compound & symmetry & case & method & remark & result \\
\hline
TiSn3NbS10 & P3m1 & neutral antisite S on the Sn sublattice (S_Sn) (site 1 of 3), 45-atom cell & rVV10 & - & density of states within about 0.4 eV of the Fermi energy 0.266 states/eV per atom \\
YScTe & P4/nmm & neutral Sc vacancy, 24-atom cell & EV93 & - & density of states within about 0.4 eV of the Fermi energy 0.800 states/eV per atom \\
YbNiSb half-Heusler & - & neutral antisite Sb on the Ni sublattice (Sb_Ni), 24-atom cell & DFT (PBEsol) & doubtful & density of states within about 0.4 eV of the Fermi energy 4.541 states/eV per atom; net spin magnetic moment per cell 1.886 μ_B \\
HfTiSe3Te & P21/m & Nb substituting for Ti, 1 in 4 & rVV10 & - & density of states within about 0.4 eV of the Fermi energy 0.466 states/eV per atom \\
V7Rh & Im-3m & Fe substituting for Rh, 1 in 4 & DFT (PBEsol) & - & density of states within about 0.4 eV of the Fermi energy 1.221 states/eV per atom \\
ordered Sr0.5Ca1.5Zn & P4mm & neutral Ca vacancy (V_Ca) (13-fold site), 24-atom cell & rev-vdW-DF2 & - & density of states within about 0.4 eV of the Fermi energy 0.919 states/eV per atom \\
CaCu2Al & P63/mmc & neutral Cu vacancy (V_Cu), 32-atom cell & DFT (PBEsol) & - & density of states within about 0.4 eV of the Fermi energy 0.480 states/eV per atom \\
V5S4 & I4/m & C incorporated on the S sublattice (C_S), 1 in 12 & hybrid DFT (HSE06) & - & density of states within about 0.4 eV of the Fermi energy 0.383 states/eV per atom \\